When amorphous La0.6Hf0.4O1.7 on InAlAs2 is calculated with r2SCAN with hybrid band edges (remark: a learned potential made the glass; this method failed its lab check), the conduction band step from InAlAs2 to La0.6Hf0.4O1.7 is 2.003 eV and the valence band step from La0.6Hf0.4O1.7 to InAlAs2 is 2.304 eV.
When a Zn0.5625Mg0.4375S0.125Se0.875/Hg0.25Zn0.75S0.875Te0.125 heterostructure, (001) orientation, at the in-plane lattice constant of GaAs is calculated with HSE06+SOC, the conduction band step from Zn0.5625Mg0.4375S0.125Se0.875 to Hg0.25Zn0.75S0.875Te0.125 is -0.672 eV, the valence band step from Hg0.25Zn0.75S0.875Te0.125 to Zn0.5625Mg0.4375S0.125Se0.875 is -0.408 eV, the computed band gap of Zn0.5625Mg0.4375S0.125Se0.875 is 2.839 eV and the computed band gap of Hg0.25Zn0.75S0.875Te0.125 is 1.758 eV.
When tetragonal YSi2(103) grown on SrCN2(01-12) is calculated with r2SCAN+rVV10 (remark: this method failed a lab check: work of separation), the work of separation is 0.57 J/m².
We ran r2SCAN+rVV10 on HoS(100) grown on SrBi2Ta2O9(100) (remark: this method failed a lab check: work of separation) and found that its work of separation is 2.71 J/m².